First-principles data

an Mg atom dissolved interstitially in amorphous MgAl2O4 (+2 charge state, average over supercells) was studied in HSE06 on r²SCAN geometries (remark: not checked against measurements; a learned potential made the glass), where its overall barrier to travel 10 Å from the most stable position equals 1.90 eV.

gaseous TeS (name: tellurium monosulfide) was studied in ωB97M-V//ωB97X-D3(BJ), where its adiabatic electron affinity equals 2.06 eV.

Within B2GP-PLYP-D3(BJ)//ωB97X-D3(BJ), the gas-phase dissociative ionization e⁻ + WOCl4(SMe2) → WOCl4 + Me2S⁺ + 2 e⁻ (remark: not checked against measurements) is found to have a minimum energy thermochemically required for the reaction at 0 K of 9.40 eV.

Within r²SCAN, an Ir atom dissolved interstitially in amorphous HfSiO4 (q = +1, E_F = E_g/2 above the VBM, average of the lowest-energy sites of all cells) (remark: not checked against measurements; a learned potential made the glass) is found to have an E_sol (ref. bulk Ir) of 3.48 eV and an E_sol vs. isolated Ir atom of -3.62 eV.

Within PBE0-D3(BJ), the gas-phase reaction AlEt3 → AlHEt2 + C2H4 (remark: the same calculation in ωB97M-V missed its lab check; the saddle lies below the separated products) is found to have a single-step enthalpy barrier at 298 K of 117.5 kJ mol⁻¹ and an entropy of activation at 298 K and 1 bar (one step) of -20 J/(mol K).

A C atom (bonded to 3 H and O) of intact adsorbed MeOH on pristine cobalt (0001) substrate (adsorbed at a surface density of 1.19 × 10¹⁴ per cm²) was studied in r²SCAN ΔSCF on r²SCAN+rVV10 geometries, where its C 1s binding energy (referenced to the Fermi level, calibrated to one measured line) equals 286.34 eV.

Within r²SCAN, an As dangling bond (backed by one As, one Ga and one In) near the interface of Al2O3 on As-terminated In0.5Ga0.5As(001) (0.9 Å into the In0.5Ga0.5As from interface 1, the upper As-terminated (001) face of In0.5Ga0.5As against Al2O3) (remark: one site in one model; shallow levels aren't counted) is found to have a sole stable charge state within the In0.5Ga0.5As band gap of -1 e.

Within r²SCAN+SOC + Boltzmann transport with a constant mean free path, Mg3Ir (space group P63cm) (r2SCAN structure) (remark: the same calculation in r2SCAN missed its lab check; the mean Hall coefficient's sign depends on the scattering that is assumed) is found to have an apparent charge-carrier density from the modulus of the mean Hall constant at 295 K of 20.4 ×10²² cm⁻³ and a Hall mobility at 295 K divided by the mean free path in nm of 0.168 cm²/Vs.

Within r²SCAN+rVV10//rev-vdW-DF2, HI on Mo(321) (remark: the same calculation in rev-vdW-DF2 missed its lab check) is found to have a chemisorption or physisorption energy (negative if bound) of -1.07 eV.

Within ωB97M-V//ωB97X-D3(BJ), the gas-phase ligand exchange WOCl4 + AlH3 → WH(O)Cl3 + AlH2Cl (remark: not checked against measurements) is found to have a ΔH of reaction at 298 K of -92.7 kJ mol⁻¹, a reaction Gibbs energy Δ_rG at 100 °C and 1 bar of -104.8 kJ mol⁻¹, a reaction Gibbs energy Δ_rG at 200 °C and 1 bar of -108.0 kJ mol⁻¹, a reaction Gibbs energy Δ_rG at 300 °C and 1 bar of -111.3 kJ mol⁻¹ and a reaction Gibbs energy Δ_rG at 400 °C and 1 bar of -114.5 kJ mol⁻¹.

Within r²SCAN+rVV10, polar orthorhombic (Pca21) Hf0.5Zr0.5O2 with Al on 12.5% of the cation sites, Si on 6.25% of the cation sites and compensating vacancies on 3.12% of the O sites (stress-free, one quasi-random Hf13Zr13Al4Si2O62 cell) (remark: not checked against measurements; the polar phase is strongly distorted) is found to have an a-axis lattice constant of 5.230 angstrom, a unit-cell parameter b of 4.974 angstrom and a unit-cell parameter c of 5.017 angstrom.

Within HSE06 on r²SCAN geometries, an O atom (bonded to 3 In and 1 Ga; 3.99 Å from the defect) at an O vacancy holding one H (charge +1; as H on metal; the missing O was bonded to 3 In and 1 Ga; nearest metals Ga at 1.9 Å, In at 2.2 Å, In at 2.4 Å, In at 2.5 Å and Ga at 3.4 Å) in a-InGaZnO (In:Ga:Zn = 2:1:2) (remark: such values missed their lab check; a learned potential made the glass) is found to have a ¹⁷O NMR quadrupolar coupling parameter C_Q of -4.70 MHz.

Within DLPNO-CCSD(T)/CBS//B3LYP-D4 plus ωB97M-V/SMD solvation, the Si–O bond-breaking reaction of the HF2⁻ anion with the silylated oxide or low-κ film model cluster Si(CH3)3-OSi(OH)3 in water (3 additional explicit water molecules, 1 M etchant, associative mechanism) (remark: this method missed its lab check; in ωB97M-V/SMD it lies below a neighboring minimum, so is no barrier from that side) is found to have a free energy of activation from the separated reactants to the first transition state at 25 °C (Si–F bond formation with 2 hydrogen transfers) of 91.0 kJ mol⁻¹ and a ΔG‡ of the second TS (Si–O scission with H transfer, 25 °C) measured from the separated reactants of 79.2 kJ mol⁻¹.

Within r²SCAN with HSE06 band edges, a B interstitial defect in Si (remark: a lower state may be missing; the guest may have taken a host atom's site; a further charge may be stable) is found to have a most positive thermodynamically stable charge state of 1 e.

NiO_ads → Ni_ads + O_ads on the (111) surface of nickel was studied in harmonic transition-state theory on optB88-vdW//rev-vdW-DF2 (remark: the same calculation in rev-vdW-DF2 missed its lab check on barriers; the saddle has no imaginary mode on a rigid slab), where its log10 k_f(200 °C) in s⁻¹ equals 11.4, its log10 k_f(300 °C) in s⁻¹ equals 11.6, its log10 k_f(400 °C) in s⁻¹ equals 11.7 and its log10 k_b (s⁻¹ per site, unit coverages) at 300 °C equals 10.5.

The reaction [CHO2]* + Hf(NMe2)4 → NMe2* + [CHO2]Hf(NMe2)3 (Hf(NMe2)4 = tetrakis(dimethylamido)hafnium) at a full inhibitor layer of HCOOH (bound by HCOOH + OH* → CHO2* + H2O; 4.1 per nm²), less one molecule per cell, on amorphous SiO2 film surface with an areal OH density of 4.1/nm² (supercell area of 1.45 nm²) was studied in optB88-vdW//r²SCAN+rVV10 (remark: not checked against measurements; one patch of a glass that a learned potential made; the slab has a lower form), where its ΔE_rxn (separated reactants → adsorbed products) equals -1.81 eV and its energy of the separated products relative to the separated reactants equals -0.95 eV.

Within LDA on r²SCAN+rVV10 geometries, a slab model of the orthorhombic Pca21 HfO2 (001) surface (free-standing, 6 cation layers) (c as polar axis, N and F replacing O on the (+) and (−) surfaces respectively, 1 each per 26 Å² cell) (remark: not checked against measurements; rough, as the bare film leaves this phase) is found to have an energy change from the bare film (per pair of charges put on the faces, taking up HF and NH3 and giving off H2O, negative if favorable) of 2.147 eV.

W on In's site with added H near the interface of amorphous Al2O3 on bixbyite In2O3(001) (3.7 Å into the bixbyite In2O3 from interface 1) was studied in r²SCAN (remark: one site in one model; the passivant doesn't stay bonded at the defect; not checked against measurements), where its binding energy (positive if bound) relative to interstitial H 7.3 Å into the bixbyite In2O3 (Fermi level at the VBM of bixbyite In2O3) equals -0.79 eV, its binding energy (positive if bound) relative to interstitial H 7.3 Å into the bixbyite In2O3 (Fermi level at mid-gap of bixbyite In2O3) equals -0.79 eV and its binding energy (positive if bound) relative to interstitial H 7.3 Å into the bixbyite In2O3 (Fermi level at the CBM of bixbyite In2O3) equals -0.61 eV.

Within r²SCAN, In-site Bi in c-In2O3 (lowest-energy structure taken separately for each charge) (remark: not checked against measurements) is found to have an E(+1/0) - E_VBM of 1.12 eV, a pressure coefficient of ε(+1/0) − E_V of 17 meV/GPa and a pressure coefficient of the depth of the (+1/0) charge transition level below the conduction band edge of 17 meV/GPa.

Within r²SCAN, a defect pair of Al-site C and an O interstitial in corundum (Al2O3) (charge +2, C1 symmetry, atom: the defect's C, with 4 O as neighbours) is found to have a largest eigenvalue of the on-site force-constant matrix (all other atoms held fixed) of 46.6 eV/Å², a self-force constant along the middle principal axis with the rest of the lattice frozen of 40.8 eV/Å² and a smallest eigenvalue of the on-site force-constant matrix with all other atoms held fixed of 36.1 eV/Å².

Within r²SCAN, the Si adatom on NiSi(011) (MnP prototype, Si-terminated) (most stable termination, unreconstructed) (remark: not checked against measurements) is found to have an effective formation energy at 300 °C relative to the stoichiometric bulk crystal of 0.16 eV.

Within B2GP-PLYP-D3(BJ)//ωB97X-D3(BJ), gaseous Ni(NH2) (name: amidonickel) (remark: not checked against measurements; a ground state's spin is unsure; spin-contaminated; an electronic state is unsure) is found to have a vertical detachment energy of the anion of 1.06 eV.

a free-standing (110) film of 8 cation layers cut from polar orthorhombic (Pca21) ZrO2 (polar axis c, with 4 H2O taken up on each face per 37 Å² cell) was studied in one-shot HSE06 on r²SCAN+rVV10 orbitals and geometries (remark: not checked against measurements), where its E_form from bulk monoclinic P21/c and free molecular H2O at 0 K equals -78.0 meV per cation and its energy of the uncleaved crystal above the bulk monoclinic phase (space group P21/c) equals 62.4 meV per cation.

Within r²SCAN ΔSCF on HSE06 geometries, a Hf atom (bonded to 6 O at 1.95 to 2.18 Å; 0.2 Å into the amorphous Hf0.5Zr0.5O2 from the interface) in a stack of amorphous Hf0.5Zr0.5O2 film on amorphous SiO2 (remark: atoms' shifts narrowly missed their lab check; one small model of the interface; the frozen core made Hf's shifts 21% too large in test molecules) is found to have an E_B − ⟨E_B⟩ for Hf 4f (average taken inside the amorphous Hf0.5Zr0.5O2) of -0.08 eV.